Calculated properties

Ga<sub>5</sub>PAsSb<sub>3</sub> (R3m, rhombohedral), +1.6% (10-10) biaxial strain, out-of-plane dimension fixed | DFT (r2SCAN) | energy relative to the unstrained cell 5.804 meV/atom | mean in-plane stress, positive in tension 2.176 GPa
Ti2RhPdGa2 (P-6m2) | SCAN | formation energy -0.81 eV/atom
Rh<sub>2</sub>Ni<sub>2</sub>Mg<sub>3</sub>In (Fmmm, orthorhombic), -1.5% (100) biaxial strain | DFT (r2SCAN) | density of states within about 0.2 eV of the Fermi level 0.234 states/eV per atom | energy relative to the unstrained cell 3.971 meV/atom | mean in-plane stress, positive in tension -2.851 GPa
Tl<sub>2</sub>HgSiSe<sub>4</sub> (I-42m, tetragonal) | SevenNet-0 (machine-learned potential) (remark: without LO-TO splitting) | highest zone-center phonon frequency 350 cm-1